First-principles data

reconstruction of clean monoclinic HfO2(001) in which 2 Br were then put in place of O at 2.8 per nm², recoil ejection of Br from the surface, outermost Br coordinated to 1 Hf of the surface, one run after a 5.589 eV kick straight out along the normal, lateral cell area 1.06 nm², 0 K by r²SCAN molecular dynamics (remark: the fragment may still share charge with the slab where its flight was stopped) => maximum restoring force on the Br atom 2.33 eV/Å, height gained by the bromine atom at the force maximum 0.55 Å, θ_exit (from the surface normal, as the Br comes clear) 6 deg, lateral translational energy of Br upon detachment from the surface 0.01 eV, kinetic energy Ek of the slab as the bromine atom comes free of the surface 0.13 eV, greatest atomic displacement in the substrate at the instant the recoiling Br escapes 0.24 Å
a shorted capacitor of wurtzite Al0.67Sc0.33N (0001) between Mo(110) electrodes, 8 cation planes thick, ordered alloy with zigzag chains of the rarer cation, bcc Mo strained to fit the film, single domain, with 1/3 F added for each outermost cation at its top interface, polarized away from the top interface by LDA on r²SCAN+rVV10 geometries (remark: the same calculation in HSE06 missed its lab check; an interface reacted) => conduction-band offset from the electrode Fermi level (P away from the interface) 0.82 eV, n-type Schottky barrier with polarisation pointing towards the interface 1.07 eV, depth of the valence-band maximum below the electrode Fermi level (P away from the interface) 1.90 eV, p-type Schottky barrier with polarisation pointing towards the interface 1.64 eV